{"compound": "Cl9 Cs3 Nb2", "space_group": "P6₃/mmc", "system": "(101̄1)-oriented surface, Cl-terminated, with Cs beneath", "method": "r2SCAN+rVV10", "surface energy per unit area [J/m2]": 0.2}
{"compound": "CrB-type SrGe", "space_group": "Cmcm", "system": "(001)-oriented surface, terminated by a half layer of SrGe, with SrGe beneath", "method": "r2SCAN", "surface energy per unit area [J/m2]": 0.7}
{"compound": "As1 Be2 P3 Sn2", "space_group": "C2", "system": "(100)-oriented surface, terminated by a half layer of P, with BeSn beneath", "method": "r2SCAN", "surface energy per unit area [J/m2]": 1.1}
{"compound": "Cu1 Ni2 Sn1", "space_group": "Fm3̄m", "system": "(110)-oriented surface, Cu1 Ni2 Sn1-terminated, with Cu1 Ni2 Sn1 beneath", "method": "r2SCAN", "surface energy per unit area [J/m2]": 1.4}